Simulation summary

- ordered Zn<sub>0.75</sub>Cd<sub>0.25</sub>O (P-43m, no. 215): DFT-HSE06 (remark: doubtful: it includes the strain energy of another functional's geometry) energy of mixing from ZnO and CdO in the F-43m structure 25.56 meV/atom